- (100) MnMgGe surface in P4/nmm, tetragonal, 5.7 Å film: DFT-PBEsol D(E) averaged from about 0.2 eV below to about 0.2 eV above E<sub>F</sub> 0.687 states/eV per atom, spin polarization near the Fermi level -11.40 %, max. atomic spin moment m<sub>s</sub> 2.688 μB
- La<sub>2</sub>Sr, (110) slab, about 8 Å thick, with Ba for the outermost Sr: hybrid DFT (HSE06) D(E) averaged from about 0.2 eV below to about 0.2 eV above E<sub>F</sub> 1.156 states/eV per atom
- Fe<sub>2</sub>Ge, (110) slab, about 11 Å thick, with Ru for the outermost Fe: hybrid DFT (HSE06) D(E) averaged from about 0.2 eV below to about 0.2 eV above E<sub>F</sub> 0.441 states/eV per atom, spin polarization near the Fermi level -18.34 %, max. atomic spin moment m<sub>s</sub> 2.979 μB
- (010) InZr<sub>4</sub>Sc surface in Cmmm, orthorhombic, 21.2 Å film: WC D(E) averaged from about 0.2 eV below to about 0.2 eV above E<sub>F</sub> 1.415 states/eV per atom